Formula & Case & Theory & Remark & Result \\
\hline
hydrogen-covered germanium (001) 2×1 surface & reaction C (second layer) + Ge (top layer) → C (top layer) + Ge (second layer) (direct exchange between the top two layers; the two bonded atoms swap places directly, with no adatom or vacancy to help), A = 2.56 nm² per surface cell & transition-state theory on rev-vdW-DF2//r2SCAN+rVV10 & not checked against measurements; a structure isn't fully relaxed; the path was followed in a higher electronic state & decadic logarithm of the kinetic constant for passing over the barrier, k in s⁻¹, at 300 °C -7.6; decadic logarithm of the kinetic constant for passing over the barrier, k in s⁻¹, at 400 °C -4.5; decadic logarithm of the kinetic constant for passing over the barrier, k in s⁻¹, at 500 °C -2.1 \\
clean strained-Si (001) surface (2×1, −3.0% in-plane strain) & reaction Ge (adatom) + Si (top layer) → Ge (top layer) + Si (adatom) (an adatom's exchange into the top layer), A = 2.22 nm² per surface cell & transition-state theory on r2SCAN+rVV10 & not checked against measurements; a spin crossing wasn't calculated; a structure isn't fully relaxed; its electronic state is in doubt & decadic logarithm of the kinetic constant for passing over the barrier, k in s⁻¹, at 400 °C 3.5; decadic logarithm of the kinetic constant for passing over the barrier, k in s⁻¹, at 600 °C 5.7; decadic logarithm of the kinetic constant for passing over the barrier, k in s⁻¹, at 800 °C 7.1; decadic logarithm of the kinetic constant for passing over the barrier, k in s⁻¹, at 1000 °C 8.1 \\